According to SevenNet-0 (machine-learned potential), cubic Li2 Sn1 Zn1 (space group F-43m) has a bulk modulus of 40 GPa.
According to DFT-r2SCAN, tetragonal Lu1 Mn2 Si2 (space group I4/mmm) has a density of states within about 0.2 eV of the Fermi energy of 0.529 states/eV per atom, a spin polarization near the Fermi level of -27.43 % and a largest atomic spin magnetic moment of 2.450 Bohr magnetons.
According to DFT-r2SCAN, monoclinic Mg2 N3 Nb1 (space group C2/c) has a G<sub>VRH</sub> of 76.21 GPa, a VRH-averaged elastic modulus E of 196.5 GPa, a Poisson's ratio ν<sub>H</sub> in the Hill approximation of 0.289, a polycrystalline longitudinal sound velocity of 7.876 km s⁻¹ and a polycrystalline shear wave velocity of 4.288 km s⁻¹.
At the MACE-MPA-0+D3(BJ) (machine-learned potential) level, tetragonal Cu1 Ga1 Mg2 Se4 (space group I-4) shows a G<sub>VRH</sub> of 19.66 GPa, a VRH-averaged elastic modulus E of 52.93 GPa, a c<sub>11</sub> of 72.26 GPa, a c<sub>12</sub> of 49.60 GPa, a c<sub>13</sub> of 49.81 GPa and a c<sub>33</sub> of 72.63 GPa.
At the DFT-r2SCAN level, B5Al2As3Sb4 (space group R3m) shows a volume of 18.9 Å³/atom.
According to DFT (LDA), tetragonal As1 Ca1 Cu1 (space group I4<sub>1</sub>md) has a density of states within about 0.2 eV of the Fermi energy of 0.302 states/eV per atom.
At the PET-OMat-S (machine-learned potential) level, orthorhombic Ca1 N2 Sn1 (space group Pmmn) shows a G<sub>VRH</sub> of 43.62 GPa, a VRH-averaged elastic modulus E of 112.7 GPa, a Poisson's ratio ν<sub>H</sub> in the Hill approximation of 0.291, a polycrystalline longitudinal sound velocity of 5.494 km s⁻¹, a polycrystalline shear wave velocity of 2.982 km s⁻¹ and a Θ<sub>D</sub> (elastic) of 394.7 K.
At the DFT-PBEsol level, orthorhombic Ag1 Se3 Sr1 Y1 (space group Cmcm) ((100) plane strained biaxially by +0.5%) shows an electron effective mass of 0.72 m₀.
At the B3PW91 level, hexagonal La2O2S (space group P-3m1) (+4.5% biaxial strain in the (0001) plane) shows a computed bandgap energy of 4.60 eV.
At the DFT-r2SCAN level, monoclinic Al2 S3 (space group Cm) (at the lattice parameters of Ga<sub>2</sub>S<sub>3</sub>) (remark: doubtful) shows a hole eff. mass (directional harmonic avg.) of 1.193 m₀.
According to DFT-PBEsol, tetragonal Mn1 Pt7 (space group I4/mmm) (uniaxial strain ∥ [001]: +0.75%) has a volume of 14.8 Å³/atom.
According to DFT (LDA), hexagonal Al3 Co1 (space group P6<sub>3</sub>/mmc) (uniaxial strain ∥ [0001]: +0.75%) has a computed bandgap energy of 0.00 eV.
At the DFT-PBEsol level, tetragonal Al10 Cu2 Mo1 W3 (space group P4/mmm) ((001) plane strained biaxially by -1%) (remark: doubtful: the average over energy may be far from the value at the Fermi level itself, and can even change the other way) shows a density of states within about 0.4 eV of the Fermi energy of 0.172 states/eV per atom.
According to LDA+SOC, rhombohedral Cd1 F6 Mo1 (space group R-3) has a computed bandgap energy of 0.00 eV.
According to DFT-r2SCAN, MgHgCdSe3 (space group P3m1) has an electron effective mass of 0.08 m₀.
According to DFT-HSE06, monoclinic Al8 C2 O1 S7 (space group Cm) has a volume of 18.6 Å³/atom.